3C-SiC, v_C-mediated O_C diffusion, q=+2 / r2SCAN meta-GGA / migration barrier for 3D diffusion: 5.03 eV / energy at the top of the highest solute-atom jump: 2.39 eV
monoclinic HfO2, Co diffusing interstitially, q=+2, unpaired electrons: 1 / r2SCAN meta-GGA (remark: If the spin changes on the way, to 3 unpaired electrons, the barrier in r2SCAN could be as low as 3.10 eV; If the spin changes on the way, to 3 unpaired electrons, the barrier in HSE06 could be as low as 2.89 eV) / barrier to migration in the [1 0 1] direction: 3.37 eV / upper bound for the barrier height of long-range 3-D migration: 3.59 eV
Al2O3 (R-3c), C migration by the vacancy mechanism, corundum, on O's site, paired with a vacancy of O, charge 0 / r2SCAN meta-GGA / migration barrier for 3D diffusion: 2.93 eV / energy at the top of the highest solute-atom jump: 2.93 eV
rutile TiO2, v_Ti-mediated Al_Ti diffusion, q=-5 / HSE06 hybrid DFT (remark: The guest and the vacancy have formal charges of one sign, so they may repel, and be kept together only by the definition; this method missed its lab check) / activation energy for 3D migration: 1.54 eV
zinc blende BN, Co diffusing interstitially, q=+1, unpaired electrons: 2 / r2SCAN meta-GGA (remark: this method missed its lab check) / activation energy for 3D migration: 1.45 eV